DFT results

r²SCAN run on TaNiRhIr in Pmmm finished: electric field gradient (EFG) Vzz at iridium nuclei = 12.1 ×10²¹ V/m², asymmetry parameter η of the Ir EFG tensor = 0.42
r²SCAN run on HgK2O2 in I4/mmm finished: abs(CQ) for Hg = 751 MHz, highest nuclear quadrupole resonance frequency of mercury = 375 MHz
r²SCAN run on Bi5Ge2O12 in C2/m finished: E_f = -1.4 eV atom⁻¹
r²SCAN run on manganese monotelluride in P2_1/m finished: Néel transition temperature = 256 K, spin-wave velocity along the fastest direction = 24 km s⁻¹, lowest magnon velocity = 4.7 km s⁻¹ [experiment: MnTe (phase not stated): Néel temperature = 307 K (hexagonal layer magnetic ion lattice)]
r2SCAN + SOC run on Co9CeGe4 in I4/mcm finished: Ce orbital magnetic moment (spin quantization axis along c) = -0.308 μ_B, μ_orb of Ce (spins ∥ a) = -0.361 μ_B
r²SCAN run on Al4OsAcSi2 in P4/mmm, osmium-189 Mössbauer spectra finished: Os Mössbauer quadrupole coupling constant e²qQ = -2.67 mm/s, electric field gradient (EFG) Vzz at osmium nuclei = -3.75 ×10²¹ V/m², asymmetry parameter η of the Os EFG tensor = 0.00
r²SCAN run on PtCoGe in P2_1/m finished: asymmetry parameter η of the Co EFG tensor = 0.25, electric field gradient (EFG) Vzz at platinum nuclei = -16.6 ×10²¹ V/m², asymmetry parameter η of the Pt EFG tensor = 0.04
r²SCAN run on Pd2CeGe2 in I4/mmm finished: isochoric heat capacity CV at T = 50 K = 53.0 J/(mol K), isochoric heat capacity CV at T = 100 K = 93.0 J/(mol K), isochoric heat capacity CV at T = 200 K = 115.0 J/(mol K), isochoric heat capacity CV at T = 298 K = 120.0 J/(mol K), isochoric heat capacity CV at T = 600 K = 123.5 J/(mol K), isochoric heat capacity CV at T = 1000 K = 124.5 J/(mol K)